Calculated properties

Compound, Symmetry, Method, Result, experiment
Sc3CoAg2, P4/mmm, DFT-PBEsol, crystal density 6.389 g/cm³; average nearest-neighbour interatomic distance 2.813 Å; unit-cell parameter a 3.189 Å; c lattice constant 10.47 Å; mean distance between the silver site and the 14 closest atoms 3.092 Å, -
B7As3Bi4, R3m, DFT-r2SCAN, crystal density 7.654 g/cm³; average nearest-neighbour interatomic distance 2.189 Å; unit-cell parameter a 3.679 Å; c lattice constant 63.11 Å; mean distance between the boron site and the 4 closest atoms 2.255 Å, -
Rh3Ni3Ru2Al8, P4mm, DFT-r2SCAN, crystal density 7.388 g/cm³; average nearest-neighbour interatomic distance 2.533 Å; unit-cell parameter a 4.172 Å; c lattice constant 11.66 Å, -
Co5Cu, P-6m2, DFT-PBEsol, crystal density 9.424 g/cm³; average nearest-neighbour interatomic distance 2.421 Å; unit-cell parameter a 2.461 Å; c lattice constant 12.04 Å; mean distance between the cobalt site and the 12 closest atoms 2.453 Å, -
Pb2LaNbO6, C2/m, DFT-HSE06, crystal density 7.922 g/cm³; average nearest-neighbour interatomic distance 2.113 Å; unit-cell parameter a 10.01 Å; unit cell dimension b 5.879 Å; c lattice constant 6.310 Å; conventional unit cell angle β 123.1 °, -
BaRh2Ge2, I4/mmm, DFT-r2SCAN, crystal density 7.586 g/cm³; average nearest-neighbour interatomic distance 2.641 Å; unit-cell parameter a 4.190 Å; c lattice constant 12.18 Å; mean distance between the germanium site and the 4 closest atoms 2.433 Å, -
Ag2GeS3, Cm, DFT-PBEsol, crystal density 4.847 g/cm³; average nearest-neighbour interatomic distance 2.324 Å; unit-cell parameter a 6.961 Å; unit cell dimension b 11.88 Å; c lattice constant 6.795 Å; conventional unit cell angle β 110.3 °, "Ag2GeS3 (orthorhombic, Cmc21): density = 4.82 g/cm³ (experimental)"
Ir3Pd, Pmmn, DFT-r2SCAN, crystal density 19.70 g/cm³; average nearest-neighbour interatomic distance 2.685 Å; unit-cell parameter a 4.466 Å; unit cell dimension b 5.475 Å; c lattice constant 4.709 Å; mean distance between the iridium site and the 12 closest atoms 2.730 Å, -
MgMn2O3, C2/m, DFT-r2SCAN, crystal density 4.835 g/cm³; average nearest-neighbour interatomic distance 2.146 Å; unit-cell parameter a 5.349 Å; unit cell dimension b 9.263 Å; c lattice constant 5.357 Å; conventional unit cell angle β 109.5 °, -
Ru4Ni5Pt, Amm2, DFT-PBEsol, crystal density 12.25 g/cm³; average nearest-neighbour interatomic distance 2.548 Å; unit-cell parameter a 3.646 Å; unit cell dimension b 3.646 Å; c lattice constant 18.20 Å; mean distance between the ruthenium site and the 12 closest atoms 2.574 Å, -
ordered Hg0.75Mg0.25S0.25Te0.75, R3m, DFT-PBEsol, crystal density 6.765 g/cm³; average nearest-neighbour interatomic distance 2.706 Å; unit-cell parameter a 4.490 Å; c lattice constant 43.91 Å; mean distance between the magnesium site and the 4 closest atoms 2.768 Å, -
YZnSb, P6_3/mmc, DFT-r2SCAN, crystal density 6.607 g/cm³; average nearest-neighbour interatomic distance 2.823 Å; unit-cell parameter a 4.531 Å; c lattice constant 15.61 Å; mean distance between the antimony site and the 3 closest atoms 2.687 Å, -